Compound, Case, Functional, Remark, "Vertical charge transition level (-2 → -1, at the charge--2 geometry) above the valence band edge of orthorhombic Hf₀.₅Zr₀.₅O₂ [eV]", Lattice relaxation energy following the vertical -2 → -1 transition [eV], ΔQ (-1/-2) [amu^½ Å]
Zr on Si's site near the interface of orthorhombic Hf0.5Zr0.5O2(100) on amorphous SiO2, "1.5 Å into the amorphous SiO2 from interface 1, at a site bonded to 4 O", HSE06, one site in one model; one charge is only metastable; this method missed its lab check, 4.51, 1.24, 5.3